Calculated properties

[r2SCAN+rVV10] a free-standing (110) film of 6 cation layers cut from tetragonal (P42/nmc) HfO2, indexed on a 3.6 × 3.6 × 5.2 Å cell, with 1 HCl taken up on each face per 26 Å² cell (remark: not checked against measurements; the film left that phase as it relaxed, and what it became depends on the search): average cation–Cl bond length for surface Cl coordinated to 1 cation = 2.44 Å, average net Bader charge of Cl with 1 cation neighbor at the surface = -0.68 e, ⟨dM–O⟩ for surface μ_2-O = 1.97 Å, average Bader charge of 2-fold coordinated surface O = -1.24 e, ⟨dM–O⟩ for surface μ_3-O = 2.05 Å, average Bader charge of 3-fold coordinated surface O = -1.28 e
[r2SCAN+rVV10] silicon (100) surface, initially bare with p(2×2) buckled dimers, after adsorption of 5.1 × 10¹⁴ HCl molecules/cm², surface unit cell of 1.18 nm² (remark: a rebuilt layer, which a real surface needn't reach): average Bader charge, before surface modification, on surface Si atoms that receive 1 added Cl = -0.01 e, mean net atomic charge (Bader) after modification, surface Si with 1 added Cl neighbors = 0.71 e, average initial length of the Si–Si back bonds left unbroken by the modification, for surface Si atoms that bond to 1 added Cl = 2.352 Å, average backbond length to Si after the modification for surface Si bound to 1 of the added Cl (intact backbonds only) = 2.378 Å
[r2SCAN+rVV10//rev-vdW-DF2] W(CO)3/W(110) (remark: the same calculation in rev-vdW-DF2 missed its lab check): formation energy ΔEf with respect to solid tungsten and gaseous CH4, H2O and H2 = 3.57 eV
[transition-state theory on rev-vdW-DF2//r2SCAN+rVV10] clean (100) surface of TiN, bis(ethylcyclopentadienyl)ruthenium adsorbed on a full inhibitor layer of benzotriazole (bound by benzotriazole → C6H4N3* + ½ H2; 5.0 per nm²), less one molecule per cell,, 1.78 nm² surface unit cell (remark: not checked against measurements; with estimated vibrations): log10 k_des (k_des in s⁻¹) for desorption of the intact molecule at 150 °C = 12.7